Simulation summary

According to BEEF-vdW, a neutral vacant Y site (site 3 of 4) in Y<sub>5</sub>Ga<sub>3</sub> intermetallic (space group C2/m, #12) (32-atom cell, Y-rich) (remark: doubtful: it includes the strain energy of another functional's geometry) has an E<sub>form</sub> of 2.75 eV. At the HSE06 level, a neutral Pd-on-Ge antisite in Y2PdGe2 (space group P4/mbm) (30-atom cell, from the pure elements) (remark: doubtful: it includes the strain energy of another functional's geometry) shows an E<sub>form</sub> of 0.26 eV.